DFT results

MoReTe4 (space group No. 187) by DFT (LDA) -> density of states within about 0.2 eV of the Fermi energy 0.623 states/eV per atom, spin polarisation near the Fermi level 15.05 %, maximum local spin moment 0.364 Bohr magnetons
CoFe (space group R-3m) by SCAN -> magnetic moment per atom 2.2 Bohr magnetons per atom; vs experiment: CoFe (CuZn type, Pm-3m): saturation moment per atom 2.35 μB (0 K, ordered state)